a-InGaZnO<sub>4</sub> (cooling rate 270 K/ps), O atom (bonded to 3 In and 1 Ga; 3.53 Å from the defect) at interstitial H (charge +1; as a hydroxyl; nearest metals Ga at 2.6 Å, Zn at 2.7 Å, In at 2.7 Å, In at 3.0 Å and In at 3.0 Å) | HSE06 on r2SCAN geometries (remark: such values missed their lab check; a learned potential made the glass; includes a lasting rearrangement of the glass) | ¹⁷O quadrupole coupling constant (C_Q): -3.00 MHz